Calculated properties

When the first intermediate in the aqueous cleavage of the Si-H bond of SiH2(OH)-H by F⁻ (3 further explicit waters, etchant at 1 mol/L, associative path; at this point: adduct) is calculated with ωB97M-V/SMD//B3LYP-D4, the Si–H(leaving group) Wiberg bond index is 0.89, the central Si atomic charge (IAO) is 1.07 e, the intrinsic atomic orbital (IAO) charge of the departing hydrogen is -0.23 e and the WBI(Si–F, new bond) is 0.41.
When the second transition state in the aqueous cleavage of the Si-H bond of Si(OH)3-H by NH2O⁻ (3 further explicit waters, etchant at 1 mol/L, associative path; at this point: Si-H breaks) is calculated with ωB97M-V/SMD//B3LYP-D4, the Si–H(leaving group) Wiberg bond index is 0.22, the central Si atomic charge (IAO) is 1.82 e and the intrinsic atomic orbital (IAO) charge of the departing hydrogen is -0.47 e.
We ran ωB97M-V/SMD//B3LYP-D4 on the second transition state in the aqueous cleavage of the Si-H bond of Si(OSiH3)2(SiH3)-H (a cluster model of silicon's native oxide) by NH2O⁻ (3 further explicit waters, etchant at 1 mol/L, associative path; at this point: Si-H breaks and H transfer) and found that its Si–H(leaving group) Wiberg bond index is 0.09, its central Si atomic charge (IAO) is 1.48 e and its intrinsic atomic orbital (IAO) charge of the departing hydrogen is -0.38 e.
When the fourth intermediate in the aqueous oxidation of the Si-H bond of SiH(NH2)2-H (a cluster model of hydrogen-rich nitride or polysilazane) by H2O2 (3 further explicit waters, etchant at 1 mol/L, multistep oxidation; at this point: adduct) is calculated with ωB97M-V/SMD//B3LYP-D4, the Si–H(leaving group) Wiberg bond index is 0.76, the central Si atomic charge (IAO) is 1.26 e and the intrinsic atomic orbital (IAO) charge of the departing hydrogen is -0.27 e.
When the first transition state in the aqueous cleavage of the Si-H bond of Si(OSiH3)2(SiH3)-H (a cluster model of silicon's native oxide) by water (helped by NH3) (3 further explicit waters, etchant at 1 mol/L, associative path; at this point: Si-O forms and H transfer) is calculated with ωB97M-V/SMD//B3LYP-D4, the Si–H(leaving group) Wiberg bond index is 0.85, the central Si atomic charge (IAO) is 1.19 e, the intrinsic atomic orbital (IAO) charge of the departing hydrogen is -0.21 e and the Wiberg bond order (WBO) of the forming silicon–oxygen bond is 0.43.